Calculated properties

| Compound | Symmetry | System | Functional | Remark | Result |
|---|---|---|---|---|---|
| SbF5 | C2/c | (110) surface | r²SCAN+rVV10 | - | γ_surf 0.1 J/m2 |
| tellurium disulfide | No. 166 | Zn interstitial defect (Zn_i) | a hydrogen-like model (on r²SCAN+rVV10's band mass) | a hydrogen-like estimate | position of the defect's donor level below E_CBM 0.00 eV; energy separation between the deepest defect level and the nearest band edge 0.00 eV |
| Cd(SH)Br | No. 31 | - | the study of doping limits (r²SCAN+rVV10, against HSE06's band edges) | - | n-type doping limit below the CBM 0.60 eV |
| TlMg16Ga7P8N32 (20-1) | No. 8 | - | r2SCAN | may be polar | γ_surf 2.2 J/m2 |
| ordered Hg0.25Zn0.75Se | No. 31 | - | HSEsol | - | net magnetic moment μ 0.0 μB/atom |
| La4RuSi5O18 | No. 6 | - | r2SCAN | - | net magnetic moment μ 0.0 μB/atom |
| barium zinc rhenium oxide (Ba2ZnReO6) | No. 225 | - | r2SCAN | - | cell volume per atom 13 Å³ per atom |
| La2O2(O2) | C2/m | - | r2SCAN | - | cell volume per atom 16 Å³ per atom |
| Zn3In2Te6 | C2 | neutral Te vacancy | r²SCAN+rVV10 | - | total magnetic moment change ΔM upon vacancy formation 0.00 μ_B |
| Ag2Ga2Se3S | No. 5 | - | r²SCANh | - | cell volume per atom 24 Å³ per atom |
| lanthanum platinum germanide (La2Pt3Ge) | No. 25 | - | r2SCAN | - | heat of formation -1.2 eV/atom |
| Bi(NS2)8(AsF6)7F6 | C2/m | - | rev-vdW-DF2 | - | cell volume per atom 16 Å³ per atom |
| lithium molybdenum sulfide (LiMoS2) | No. 2 | neutral S vacancy (V_S), S-rich conditions | r2SCAN | - | energy of formation 3.1 eV |
| FeCo10B3 | Fm-3m | interstitial F | r2SCAN | - | ΔV on adding one F atom 6.6 Å³; total magnetic moment of the cell with one extra F atom relative to the pristine cell 1.13 μ_B |
| magnesium ferrite | No. 227 | - | HSE06 | - | calculated bandgap energy 2.5 eV |
| rubidium copper selenide (RbCu4Se3) | No. 123 | (101) surface plane | r2SCAN | - | γ_surf 0.3 J/m2 |
| intermetallic ScIrAl5 (113) | No. 123 | - | r2SCAN | - | γ_surf 1.6 J/m2 |
| Cu2MgSiTe4 | I-4 | - | r²SCAN+rVV10 | - | calculated bandgap energy 0.8 eV |
| hafnium nickel germanide (Hf2NiGe2) | No. 12 | - | r2SCAN | - | heat of formation -0.7 eV/atom |
| niobium molybdenum sulfide (NbMoS4) | No. 187 | - | rev-vdW-DF2 | - | cell volume per atom 19 Å³ per atom |
| potassium hexafluorohafnate | No. 15 | - | r2SCAN | - | cell volume per atom 14 Å³ per atom |
| lanthanum zinc nickel oxide (La2ZnNiO6) | No. 148 | - | r2SCAN | - | calculated minimum direct band gap 1.49 eV |
| potassium copper thorium sulfide (K2Cu2ThS4) | No. 12 | - | HSE06 | - | heat of formation -1.4 eV/atom |
| ordered W0.875Mo0.125 | No. 229 | - | r2SCAN | - | calculated bandgap energy 0.0 eV |